Formula  Case  Theory  Remark  Result
amorphous Al2O3 with 7.2 OH per nm²  MoCl5 adsorbed on a full inhibitor layer of trichloro(propyl)silane (bound by Si(nPr)Cl3 + H* → SiC3H7Cl2* + HCl; 2.7 per nm²), less one molecule per cell,, 1.11 nm² cell, gas at 10 Pa  transition-state theory on r²SCAN+rVV10  not checked against measurements; one patch of a glass that a learned potential made; the slab has a lower form; with estimated vibrations  log10 of the equilibrium fractional coverage by the intact molecule, ignoring reactions (400 °C) -4.0
amorphous SiO2 with 4.1 OH per nm²  Mo(CO)6 adsorbed on a full inhibitor layer of benzotriazole (bound by benzotriazole + OH* → C6H4N3* + H2O; 2.1 per nm²), 1.45 nm² cell, gas at 10 Pa  transition-state theory on HSE06-D3(BJ)//r²SCAN+rVV10  not checked against measurements; one patch of a glass that a learned potential made; the slab has a lower form; with estimated vibrations  log10 of the equilibrium fractional coverage by the intact molecule, ignoring reactions (250 °C) -5.9
bare TiN(100) surface  (1-ethyl-1,4-cyclohexadiene)(ethylbenzene)ruthenium adsorbed on a full inhibitor layer of pyridine (bound by pyridine → C5H4N* + ½ H2; 4.5 per nm²), less one molecule per cell,, 1.78 nm² slab cell, gas phase at 10 Pa  transition-state theory on r²SCAN+rVV10  not checked against measurements; its electronic state is in doubt; with estimated vibrations  log10 of the equilibrium fractional coverage by the intact molecule, ignoring reactions (250 °C) -9.8
amorphous HfO2 with 6.7 OH per nm²  p-toluidine adsorbed, 1.19 nm² cell, gas at 10 Pa  transition-state theory on ωB97M-V//r²SCAN+rVV10  not checked against measurements; one patch of a glass that a learned potential made  log10 of the equilibrium fractional coverage by the intact molecule, ignoring reactions (250 °C) -0.2
amorphous Si3N4 with 4.3 NH2 and 4.3 NH per nm², carrying the product of N-H* + Ru(EtCp)(dmpd) → N-Ru(EtCp)* + Hdmpd  H2 adsorbed, 1.16 nm² slab cell, gas phase at 10 Pa  transition-state theory on HSE06-D3(BJ)//r²SCAN+rVV10  not checked against measurements; includes a rearrangement of the surface; one patch of a glass that a learned potential made; the precursor's own reaction is doubtful; the reference surface relaxed to a lower form; the slab has a lower form  log10 of the equilibrium fractional coverage by the intact molecule, ignoring reactions (250 °C) -8.3
bare Mo(110)  bis(cyclopentadienyl)dihydridomolybdenum adsorbed on a full inhibitor layer of bis(dimethylamino)dimethylsilane (bound by SiMe2(NMe2)2 → SiC6H17N2* + ½ H2; 2.0 per nm²), 1.54 nm² cell, gas at 10 Pa  transition-state theory on rev-vdW-DF2//r²SCAN+rVV10  not checked against measurements; with estimated vibrations  log10 of the equilibrium fractional coverage by the intact molecule, ignoring reactions (250 °C) -7.9
clean W(110)  MoCl5 adsorbed on a full inhibitor layer of pyridine (bound by pyridine → C5H4N* + ½ H2; 4.7 per nm²), 1.48 nm² slab cell, gas phase at 10 Pa  transition-state theory on rev-vdW-DF2//r²SCAN+rVV10  not checked against measurements; each molecule is taken to wait as the bound ion; the adsorbed precursor is ionized, so this holds only at about one per cell; with estimated vibrations  log10 of the equilibrium fractional coverage by the intact molecule, ignoring reactions (400 °C) -0.6
bare Cu(111)  H2O adsorbed on a full inhibitor layer of pivalic acid (bound by tBuCOOH → C5H9O2* + ½ H2; 3.4 per nm²), 1.48 nm² cell, gas at 10 Pa  transition-state theory on r²SCAN+rVV10  this method missed its lab check on layers' densities and losses  log10 of the equilibrium fractional coverage by the intact molecule, ignoring reactions (250 °C) -1.6
clean Ru(0001)  MoO2Cl2 adsorbed on a full inhibitor layer of ethanol (bound by EtOH → C2H5O* + ½ H2; 5.7 per nm²), 1.57 nm² slab cell, gas phase at 10 Pa  transition-state theory on r²SCAN+rVV10  not checked against measurements; the adsorbed precursor is ionized, so this holds only at about one per cell; with estimated vibrations  log10 of the equilibrium fractional coverage by the intact molecule, ignoring reactions (400 °C) -8.0